Simulation summary

At the hybrid DFT (HSE06) level, a Mg3In2Se6(11-20) slab [R3] (outermost layer Se (out of Mg2Se2), subsurface Mg (out of MgSe) and In2Se3, from the bulk band edges) shows an ionisation energy of 6.3 eV.
According to r2SCAN+rVV10, CrGeSe3 [P2_1/m] has a mean atomic volume of 22 Å³ per atom.
At the hybrid DFT (HSE06) level, Zn migration by the interstitial mechanism in ZrO2 [P21/c] (monoclinic, charge 0) shows an E_m (along [0 1 0] and possibly other directions) of 2.65 eV.
At the DFT (r2SCAN) level, the (110) surface of Zn3(BO3)2 [P-1] (ending in ZnO over Zn2O3, from the bulk band edges) shows an ionisation energy of 7.1 eV.
According to DFT (r2SCAN), a cubic Zn3N2(1 1 1) slab (outermost layer 3 Zn, subsurface 6 Zn, 3 Zn and 6 N) has an average surface stress (f_xx + f_yy)/2 (positive in tension) of 1.2 N/m.
At the DFT (r2SCAN) level, a self-trapped electron in MgZnSeS [R3m] (remark: no self-trapped carrier was found) shows a trapping energy of 0.00 eV.
According to DFT (r2SCAN), a ScTaGe(0 0 1) slab [P4/nmm] (outermost layer Sc, subsurface Ge) has an outward relaxation of surface Sc atoms relative to the slab center of -0.15 Å.
At the DFT (r2SCAN) level, a Nb5Si3(1 0 1) slab [I4/mcm] (outermost layer Nb, subsurface Si) shows an outward relaxation of surface Nb atoms relative to the slab center of -0.28 Å.
According to r2SCAN+rVV10, Si2Se [Cmcm] has a shortest Si–Si distance of 2.31 Å and a nearest-neighbour Si–Se distance of 2.32 Å.
At the r2SCAN with HSE06 band edges level, Bi vacancy in Sr2BiScO6 [P21/c] shows a free-to-bound emission linewidth at 300 K (electron capture in charge state 0) of 0.57 eV.
According to r2SCAN+rVV10 with HSE06 band edges, the point defect Zn(i) in CaZn2Sb2 [P-3m1] (in the growth environment that most promotes this defect) (remark: further charges may be stable) has a midgap formation energy of 1.33 eV.
According to r2SCAN+rVV10, TaIrSe4 [Cm] has a nearest-neighbour Ta–Se distance of 2.45 Å and a nearest-neighbour Ir–Se distance of 2.50 Å.
According to hybrid DFT (HSE06), the point defect N(Te) in Na14Mg2Te9 [P-3] (6g site at (0.05, 0.69, 0.66)) has a (+2/+1) thermodynamic transition level above the valence band edge of 0.64 eV, a (+2/+1) thermodynamic transition level below the conduction band edge of 2.39 eV, a (+1/0) thermodynamic transition level above the valence band edge of 0.95 eV, a (+1/0) thermodynamic transition level below the conduction band edge of 2.08 eV, a (0/−1) thermodynamic transition level above the valence band edge of 1.66 eV and a (0/−1) thermodynamic transition level below the conduction band edge of 1.37 eV.
According to DFT (r2SCAN), a Sb6O7(SO4)2(1 0 0) slab [Ccc2] (outermost layer O, subsurface O, S, SbO, O, O, O, Sb, Sb and O, from the bulk band edges) has an electron affinity χ of 4.5 eV.
According to hybrid DFT (HSE06), the point defect F(O) in Ba2SrTeO6 [R-3] has a (+1/−1) thermodynamic transition level above the valence band edge of 3.64 eV and a (+1/−1) thermodynamic transition level below the conduction band edge of 1.64 eV.
At the hybrid DFT (HSE06) level, F on O's site next to Zn on Al's site in α-Al2O3 [R-3c] shows an association energy (F(O)^{+1} + Zn(Al)^{0} -> (F(O)-Zn(Al))^{+1}, > 0 is attractive) of 0.39 eV, an association energy (F(O)^{+1} + Zn(Al)^{-1} -> (F(O)-Zn(Al))^{0}, > 0 is attractive) of 0.86 eV and an association energy (F(O)^{-1} + Zn(Al)^{-1} -> (F(O)-Zn(Al))^{-2}, > 0 is attractive) of 0.89 eV.